Computed values

trivanadium tetrasulfide (110) in C2/m (12.2-Å-thick slab) was studied in r2SCAN meta-GGA (remark: not the ground state; doubtful: it includes the strain energy of another functional's geometry), where its surface energy γ equals 0.83 J m-2.